Computed values

crystal & symmetry & case & method & remark & result \\
\hline
single Cu atom adsorbed on a pseudomorphic Rh bilayer on Ir(111) & - & - & r2SCAN+rVV10 & not checked against measurements; the program warned about an electronic state; the slab's magnetism may be an artefact; the added element's arrangement is assumed & lowest hopping diffusion barrier 0.125 eV \\
the aqueous cleavage of the Sn-O bond of Sn(CH3)(OH)2-OSn(OH)2CH3 (a cluster model of a tin-oxo resist) by acid hydrolysis with H3O⁺ & - & 3 further explicit waters, etchant at 1 mol/L, hydrolysis & ωB97M-V/SMD//B3LYP-D4 & this method missed its lab check; rough, as its top isn't a saddle; the metal has fewer neighbors than in many solids, so may react far more easily than its film; the metal may hold too few waters; ωB97M-V's barriers on metals are below measured ones; forms with a further bridge, which can be much lower, were left out & Gibbs free energy barrier at 25 °C (largest rise from the reactants or any preceding minimum) 12.4 kJ mol⁻¹; log₁₀(k_TST/s⁻¹) per bond (25 °C, [etchant] = 1 M) 10.6 \\
wurtzite ZnO & P63mc & F on O's site next to a vacancy of O, charge +1, Cs symmetry, atom: the defect's F, with 4 Zn as neighbours & RPBE at r2SCAN's lattice & - & Einstein frequency along the stiffest axis (all other atoms fixed) 268 cm^-1 \\
N-terminated (10-11) surface of epsilon-phase TaN containing one C-on-Ta point defect at a depth of 3.7 Å & - & C relaxes off the site & BEEF-vdW on rescaled rev-vdW-DF2 geometries & the same calculation in rev-vdW-DF2 missed its lab check on pure metals; metastable, as a structure with a displaced host atom lies over 1 eV lower & substitutional defect formation energy (μ_C from gaseous CH4 minus 2 H2, μ_Ta from bulk solid Ta) 8.13 eV \\
bond cleavage in CH3CCH* yielding CH3CC* and H* on the Mo/N-terminated (001) facet of β-phase Mo2N & - & - & r2SCAN+rVV10//rev-vdW-DF2 & the same calculation in rev-vdW-DF2 missed its lab check & forward activation barrier from the adsorbed reactant 0.47 eV; transition-state energy referenced to the vapor-phase reactant -2.54 eV \\
low-cristobalite SiO2 (101) facet terminated by single silanols at 4.9/nm² & - & O atom (in C7H11HfO2; bonded to H and Hf; accepting an H bond from O, donating an H bond to O) of the adsorbed product of the step O-Hf(MeCp)2(OMe)* + H2O → O-Hf(MeCp)(OH)(OMe)* + MeCpH (earlier: Hf(MeCp)2Me(OMe) binds at O-H and loses Me as CH4), coverage 0.61 per nm² & HSE06 ΔSCF on r2SCAN+rVV10 geometries & not checked against measurements; the product may have lower forms & O 1s BE shift from O with 2 bonded H neighbors in H2O vapor -2.65 eV \\
gas-phase reaction Rh(allyl)(CO)3 → Rh(CO)3 + allyl & - & - & ωB97M(2)//PBE0-D3(BJ) & not checked against measurements; far from the other functionals & enthalpy of bond dissociation at 298 K 264.7 kJ mol⁻¹ \\
iPrOH adsorbed on bare monoclinic HfO2(-111) & - & coverage 0.76 per nm², intact & HSE06-D3//r2SCAN+rVV10 & - & adsorption energy (negative if bound) -1.65 eV \\
clean Rh(111) & - & Cl atom (bonded to Zr, and to Rh of the surface; one of 4 alike) of intact adsorbed ZrCl4, coverage 1.01 per nm² & RPBE ΔSCF on r2SCAN+rVV10 geometries & its lab check passed, but had no case like this & chlorine 2p3/2 electron binding energy below the Fermi level after calibration against a single experimental peak 198.36 eV \\
amorphous InGaZnO4 of low density (5.53 g/cm³) & - & Zn atom (neighbours O at 1.99, 2.00, 2.09, 2.11 and 2.11 Å; nearest metal Zn at 3.01 Å; 6.3 Å from the defect) at an O vacancy (charge +1; the missing O was bonded to 3 In and 1 Ga; nearest metals Ga at 2.2 Å, In at 2.3 Å, In at 2.4 Å, In at 2.8 Å and In at 3.0 Å) & r2SCAN & not checked against measurements; a learned potential made the glass; the isotropic part lacks core polarization; this form is never the stable one in HSE06 & contact hyperfine coupling to the Zn-67 nucleus 7.6 MHz; smallest-magnitude ⁶⁷Zn A-tensor principal component 4.8 MHz; principal ⁶⁷Zn hyperfine coupling constant of intermediate magnitude 7.4 MHz; principal ⁶⁷Zn hyperfine coupling constant of largest magnitude 10.6 MHz \\
clean Ru(0001) & - & reaction Ru(tmm)(CO)3 → Ru(tmm)(CO)2* + CO* (Ru(tmm)(CO)3 = tricarbonyl(trimethylenemethane)ruthenium) at a full inhibitor layer of N,N-dimethylaniline (bound by PhNMe2 → C8H10N* + ½ H2; 1.9 per nm²), 1.57 nm² cell & r2SCAN+rVV10 & the inhibitors move aside, over an unknown barrier & Bader charge on the reacting C atom in the transition state 0.49 e \\
the gas-phase dissociative electron attachment e⁻ + MgCl(NHtBu) → MgCl⁻ + NHtBu & - & - & r2SCAN-D4//ωB97X-D3(BJ) & not checked against measurements & thermodynamic threshold energy at 0 K 1.66 eV \\
reaction Ir(Me-amd)(CO)2* → Ir(CO)2* + Me-amd* on Si-terminated IrSi(011) (axes b < a < c) & - & Me-amd: N,N'-dimethylacetamidinate & r2SCAN+rVV10//rev-vdW-DF2 & this method puts whole depositions too far uphill & reaction energy with each species adsorbed separately -0.98 eV \\
second transition state in the aqueous oxidation of the Si-Ge bond of SiF3-GeH3 (a cluster model of SiGe) by H2O2 & - & 3 further explicit waters, etchant at 1 mol/L, multistep oxidation; at this point: Ge-O forms, Si-Ge breaks, O-O breaks and H transfer & ωB97M-V/SMD//B3LYP-D4 & - & WBI(Si–Ge_leaving) 0.65; intrinsic atomic orbital (IAO) charge on the Si center 1.78 e; intrinsic atomic orbital (IAO) charge of the departing germanium 0.12 e \\
Si3N4 on the polar faces of Al0.25Ga0.75N & - & model's 2 N atoms bonded to two Ga, one Al and one Si in the Al0.25Ga0.75N in a stack & PBEsol on HSE06 geometries & atoms' shifts narrowly missed their lab check; one small model of the interface & site-averaged N 1s XPS binding energy shift from the mean peak position inside the Al0.25Ga0.75N (initial-state approximation) 0.30 eV; minimum initial-state ΔBE(N 1s) vs. mean line in the Al0.25Ga0.75N interior 0.29 eV; highest initial-state N 1s core-level shift with respect to the mean in the Al0.25Ga0.75N interior 0.32 eV \\
Si2N2O & Cmc21 & N on O's site, charge 0, spin 1/2, about Cs symmetry, nucleus: N with 2 Si at 1.70 Å, part of the defect and with the most spin & PBEsol on HSE06 geometries & - & a_iso(¹⁴N) 18.4 MHz; b(¹⁴N) in A∥ = a + 2b 31.7 MHz; ¹⁴N quadrupole coupling constant e²qQ/h 4.44 MHz; atomic spin population (Voronoi partitioning) 0.695 electrons \\
decomposition of adsorbed CH3NH2 to adsorbed CH3 and adsorbed NH2 on Al/Co-terminated CoAl(110) & - & - & optB88-vdW//rev-vdW-DF2 & the same calculation in rev-vdW-DF2 missed its lab check & forward activation barrier from the adsorbed reactant 2.05 eV; transition-state energy referenced to the vapor-phase reactant 0.96 eV \\
bulk GaN (P63mc) in which magnesium occupies 6.25% of the gallium positions (impurity density 2.7×10²¹ cm⁻³) & - & periodic array of neutral dopants, at the undoped r2SCAN lattice, no spin-orbit coupling & HSE06 on r2SCAN geometries & this method missed its lab check & calculated change in Eg on adding as many holes to the undoped host in jellium -0.048 eV; optical gap widening in a charged cell of the undoped host with as many holes and a uniform negative background 0.483 eV; m*_opt (undoped host + jellium, same hole concentration) 1.26 m_e; unscreened plasma energy of the undoped host at the same hole concentration with a jellium background 1.74 eV \\
elementary step CH3CH2C(O)CHCHCCH* + * → CH3CHC(O)CHCHCCH* + H* on Mo(110) & - & - & rev-vdW-DF2 & this method missed its lab check & forward activation barrier from the adsorbed reactant 0.45 eV; transition-state energy referenced to the vapor-phase reactant -5.76 eV \\
aqueous conversion of [Zr(C2H5O2)(OH)3(H2O)] (distorted octahedral, singlet, ligand bound by 1 alcohol O and 1 alcohol OH, protonated at coordinated alcohol O) to [Zr(C2H5O2)(OH)3(H2O)2] (octahedral, singlet, ligand bound by 1 alcohol O, protonated at alcohol O) & - & balanced by liquid water; ligand, in any protonation state: ethylene glycol & ωB97M-V/SMD//B3LYP-D4 with no outer waters & not checked against measurements & standard ΔG at 25 °C 13.4 kJ mol⁻¹ \\
Al(C2H5)Cp adsorbed on Al-terminated Al3Ta(110) & - & - & rev-vdW-DF2 & - & q_Bader(ads) -0.31 e; work function change upon adsorption at one adsorbate per 1.4 nm² -0.43 eV; maximum harmonic vibrational wavenumber of the adsorbate 3128 cm^-1 \\
zinc-blende InP & F-43m, cubic & Mg hopping between interstitial positions, path: the lowest for long-range travel, charge +2 & PBEsol & - & barrier height for migration 0.93 eV \\
surface reaction Al(CH3)3* + TiBr4* → Al(CH3)3Br* + TiBr3* on the Al-terminated γ-TiAl(110) surface & - & - & rev-vdW-DF2 & this method puts whole depositions too far uphill & reaction energy with each species adsorbed separately 0.55 eV \\
RuAl & Pm-3m & (310) surface, 16.0 Å slab, relaxed in the 1×1 cell, cut between atomic planes 0.94 Å apart, with Ru and Al outermost on both sides, for the Ru atom 0.75 Å below the outermost atom & r2SCAN & r2SCAN probably overstates the clean faces' magnetism & atomic displacement along the outward surface normal from the bulk-truncated position 0.04 Å; magnitude of the lateral shift from the unrelaxed bulk position 0.21 Å; net Bader charge -1.58 e; nearest Ru–Al separation 2.495 Å; magnetic moment on the atom 0.66 Bohr magnetons \\
beta-N4Si3 & - & Cr atom occupying a Si lattice site (Cr_Si), neutral, 2 unpaired electrons, averaged over directions & PBEsol (partly with r2SCAN force constants) + T-matrix and Boltzmann transport & the same calculation in r2SCAN missed its lab check; leaves out scattering by the defect's spin or reorientation; this method makes the pure crystal's conductivity far too high; a defect's relative effect may be much too large & defect concentration giving ΔκL/κL,0 = −10% at room temperature 7.6e+18 per cm³; defect concentration giving ΔκL/κL,0 = −50% at room temperature 1.2e+20 per cm³ \\
a-TiO2 slab with 4.1 surface OH per nm² & - & reaction C4H10O3P* + H2 → BuPO3H2 + H* at a full inhibitor layer of butylphosphonic acid (bound by BuPO3H2 + OH* → PC4H10O3* + H2O; 3.4 per nm²), 1.46 nm² cell, gas at 10 Pa & transition-state theory on rev-vdW-DF2//r2SCAN+rVV10 & r2SCAN+rVV10 missed its lab check on layers' densities and losses; one patch of a glass that a learned potential made & Arrhenius activation energy for desorption of the gaseous product at 250 °C 1.28 eV; lg(k_des/s⁻¹) for gaseous product desorption, T = 250 °C 8.4 \\
gaseous GeEt & - & name: ethylgermanium & ωB97M-V without VV10//ωB97X-D3(BJ) & not checked against measurements & mean electronic polarisability at zero frequency 9.90 Å³ \\
oxygen vacancy in amorphous In–Ga–Zn–O (In:Ga:Zn = 1:1:4) & - & mean over samples & HISS & a learned potential made the glass; not checked against measurements & EC − ε(+2/0) with each charge state at its lowest-energy site 0.09 eV \\
monoclinic (P21/c) HfO2 with Ti on 18.8% of the cation sites & - & stress-free, one quasi-random Hf26Ti6O64 cell & r2SCAN+rVV10 & - & mean Born charge of titanium 5.07 e; mean Born charge of hafnium 5.22 e; mean Born charge of oxygen -2.59 e \\
atomic Cl adsorbed on hydroxylated monoclinic ZrO2(-111), with 2.3 terminal OH, 2.3 bridging OH and 2.3 H2O per nm² & - & coverage 0.75 per nm² & RPBE-D3//r2SCAN+rVV10 & not checked against measurements & adsorption energy (negative if bound) -1.13 eV; binding energy relative to ½ Cl2 (negative = more stable than ½ Cl2) 0.16 eV \\
Si0.5Ge0.5(100) passivated with OH on the Si end and H on the Ge end of every dimer, switching sides from one dimer to the next in the row & - & O atom (in Cl2HMoO2; bonded to Mo; accepting an H bond from O) of reacted MoO2Cl2 (split into Cl2MoO (on Ge and H) and O (on Ge and Si)), coverage 0.82 per nm² & HSE06 ΔSCF on r2SCAN+rVV10 geometries & not checked against measurements; one random arrangement of the alloy; other products may be lower; less sure, as electrons probably drifted into a level that the hole pulls down & ΔBE(O 1s) vs. O bonded to Mo in MoO2Cl2(g) -2.86 eV \\
orthorhombic Pca2_1 ZrO2:Si with Si on 6.25% of cation sites and the dopants put into adjacent cation planes in turn, the planes normal to the polar phase's c axis & - & stress-free, Zr30Si2O64 cell, uniform polarization reversal with the polar and spacer layers swapping roles & r2SCAN+rVV10 & - & transition-state cell volume normalised by the number of cation sites 33.80 Å³; calculated band-gap energy (at the transition state) 4.41 eV \\